{"formula": "orthorhombic ZnHfMg14", "sg": "Amm2, No. 38", "xc": "DFT-r2SCAN", "distance between the nearest magnesium and zinc atoms [Å]": 2.98, "dNN(Mg–Mg) [Å]": 3.02, "distance between the nearest magnesium and hafnium atoms [Å]": 3.05}
{"formula": "Rb2UBr2Cl4", "sg": "C2/m", "xc": "r2SCAN+U", "distance between the nearest uranium and chlorine atoms [Å]": 2.62, "distance between the nearest uranium and bromine atoms [Å]": 2.81, "distance between the nearest rubidium and chlorine atoms [Å]": 3.44}
{"formula": "cubic Ga3MnBa", "sg": "Pm-3m, No. 221", "xc": "DFT-r2SCAN", "distance between the nearest manganese and gallium atoms [Å]": 2.41, "distance between the nearest barium and gallium atoms [Å]": 3.41}
{"formula": "orthorhombic BiPd2Y", "sg": "Pmmn, No. 59", "xc": "DFT-r2SCAN", "distance between the nearest yttrium and palladium atoms [Å]": 2.88, "distance between the nearest palladium and bismuth atoms [Å]": 2.90}
{"formula": "Ba2FeV2O9", "sg": "P21/m", "xc": "r2SCAN+U", "distance between the nearest vanadium and oxygen atoms [Å]": 1.66, "distance between the nearest iron and oxygen atoms [Å]": 1.83, "distance between the nearest barium and oxygen atoms [Å]": 2.67}
{"formula": "trigonal Ga2AgCsCl8", "sg": "P-3, No. 147", "xc": "r2SCAN+rVV10", "distance between the nearest gallium and chlorine atoms [Å]": 2.19, "distance between the nearest silver and chlorine atoms [Å]": 2.73, "distance between the nearest cesium and chlorine atoms [Å]": 3.69}
{"formula": "BaRh4Ge6", "sg": "I-42m", "xc": "DFT-r2SCAN", "distance between the nearest rhodium and germanium atoms [Å]": 2.41, "distance between the nearest barium and rhodium atoms [Å]": 3.23}
{"formula": "K2Mg(SeO3)2", "sg": "R-3m", "xc": "DFT-r2SCAN", "distance between the nearest selenium and oxygen atoms [Å]": 1.70, "distance between the nearest magnesium and oxygen atoms [Å]": 2.13, "distance between the nearest potassium and oxygen atoms [Å]": 2.78}
{"formula": "trigonal Nb3PoAt7", "sg": "P3m1, No. 156", "xc": "r2SCAN+rVV10", "distance between the nearest niobium and polonium atoms [Å]": 2.80, "distance between the nearest niobium and astatine atoms [Å]": 2.84}
{"formula": "orthorhombic Rh5YAs2", "sg": "Immm, No. 71", "xc": "DFT-r2SCAN", "distance between the nearest rhodium and arsenic atoms [Å]": 2.34, "distance between the nearest yttrium and arsenic atoms [Å]": 3.10}
{"formula": "cubic Zn2Ni6B", "sg": "Fm-3m, No. 225", "xc": "DFT-r2SCAN", "distance between the nearest nickel and boron atoms [Å]": 1.90, "distance between the nearest nickel and zinc atoms [Å]": 2.57}
{"formula": "orthorhombic Ga4AuPdSr2", "sg": "Amm2, No. 38", "xc": "DFT-r2SCAN", "distance between the nearest palladium and gallium atoms [Å]": 2.58, "distance between the nearest gold and gallium atoms [Å]": 2.65, "distance between the nearest strontium and palladium atoms [Å]": 3.13, "distance between the nearest strontium and gold atoms [Å]": 3.17}
{"formula": "triclinic PtNi", "sg": "P-1, No. 2", "xc": "DFT-r2SCAN", "distance between the nearest nickel and platinum atoms [Å]": 2.55, "dNN(Ni–Ni) [Å]": 2.61}
{"formula": "tetragonal Al2Ag3Mg", "sg": "P4/mmm, No. 123", "xc": "DFT-r2SCAN", "distance between the nearest silver and aluminum atoms [Å]": 2.73, "distance between the nearest magnesium and silver atoms [Å]": 2.87}
{"formula": "ScZnIn2", "sg": "Cmcm", "xc": "DFT-r2SCAN", "dNN(In–In) [Å]": 3.00, "distance between the nearest scandium and indium atoms [Å]": 3.00, "distance between the nearest zinc and indium atoms [Å]": 3.02}
{"formula": "Ba5AuZn4", "sg": "P4/mmm", "xc": "DFT-r2SCAN", "distance between the nearest barium and gold atoms [Å]": 3.48, "distance between the nearest barium and zinc atoms [Å]": 3.51}